{"compound": "CoCp2 adsorbed on fluorinated α-Al2O3(0001), with 15.3 bridging F per nm²", "system": "associative (non-dissociative) adsorption at 0.73 nm⁻²", "method": "r2SCAN+rVV10", "shortest nonbonded distance from adsorbate H to surface F [Å]": 2.60, "largest change in Co-C bond length on adsorption [Å]": 0.010}